Simulation summary

Q: What does r2SCAN+rVV10 give for orthorhombic Rb<sub>2</sub>LiSbS<sub>4</sub> [Fddd]?
A: The V<sub>zz</sub>(Rb) is 4.56 ×10²¹ V/m², the electric field gradient asymmetry η at the rubidium nucleus is 0.33, the unsigned quadrupole coupling constant (QCC) of Rb is 14.7 MHz, the maximum rubidium nuclear quadrupole resonance (NQR) frequency is 7.49 MHz, the V<sub>zz</sub>(Li) is 0.07 ×10²¹ V/m² and the electric field gradient asymmetry η at the lithium nucleus is 0.75.

Q: What does HSE06 give for triclinic KLi<sub>3</sub>GeO<sub>4</sub> [P-1]?
A: The computed direct gap E<sub>g</sub>^dir is 6.07 eV and the bandgap calculated with spin–orbit coupling (SOC) is 5.99 eV.